When Ta2Ni2SiP (space group P2_1/m, No. 11) is calculated with DFT (PBE), the mass per unit volume is 11.23 g/cm^3, the energy relative to competing phases is -3 meV per atom, the cohesive energy of the solid is 6.38 eV atom⁻¹ and the N(EF) is 0.48 per eV per atom.

We ran DFT (r2SCAN) on CaPdIn4 (space group Cmcm, No. 63) and found that its formation enthalpy is -0.53 eV atom⁻¹.

We ran r2SCAN+U+rVV10 on BeCrCl4 (space group I4/mcm, No. 140) and found that its maximum local moment m_max is 3.40 μB, its Js is 0.00 T and its FM stabilisation energy against the most favourable competing order is -3 meV per magnetic atom.

We ran DFT (PBE) on Na4TaO4Cl (space group P-1, No. 2) and found that its volume per atom is 15.0 Å³ per atom.